{"compound": "CoTa2", "space_group": "Fm-3m", "system": "on the lattice of CoCu2", "method": "PBE", "magnetic moment per atom [μB/atom]": 0.00}